DFT results

Crystal  Space group  Theory  Computed least direct gap by G0W0 with spin-orbit coupling [eV]  Computed excess of the least direct gap over the band gap by G0W0 with spin-orbit coupling [eV]
MgHgSe$_2$  I$\bar{4}$2d, tetragonal  G0W0 from r2SCAN (with r2SCAN's spin-orbit coupling added)  1.87  0.00
GeI$_2$Br  C2/m, monoclinic  G0W0 from r2SCAN (with r2SCAN's spin-orbit coupling added)  3.78  0.13
Na4HgSe3  Cc  G0W0 from r2SCAN (with r2SCAN's spin-orbit coupling added)  2.87  0.00
Sr$_3$Al$_2$O$_6$  R3, rhombohedral  G0W0 from r2SCAN (with r2SCAN's spin-orbit coupling added)  6.20  0.08
α-SrTa$_2$O$_6$  -  G0W0 from r2SCAN (with r2SCAN's spin-orbit coupling added)  5.32  0.00
K$_3$SbSe$_4$  R3c, rhombohedral  G0W0 from r2SCAN (with r2SCAN's spin-orbit coupling added)  3.24  0.00
chalcopyrite MgSiAs$_2$  I$\bar{4}$2d, tetragonal  G0W0 from r2SCAN (with r2SCAN's spin-orbit coupling added)  2.08  0.00
CdGa$_6$Te$_{10}$  C2, monoclinic  G0W0 from r2SCAN (with r2SCAN's spin-orbit coupling added)  1.53  0.00
SrSn$_2$O$_3$  Pcca, orthorhombic  G0W0 from r2SCAN (with r2SCAN's spin-orbit coupling added)  3.90  0.18
SiSe  Cmc2$_1$, orthorhombic  G0W0 from r2SCAN (with r2SCAN's spin-orbit coupling added)  1.19  0.05
Ca$_5$Sb$_2$Te$_2$  C2/m, monoclinic  G0W0 from r2SCAN (with r2SCAN's spin-orbit coupling added)  1.29  0.00
GeICl3  P21/m  G0W0 from r2SCAN (with r2SCAN's spin-orbit coupling added)  5.70  0.03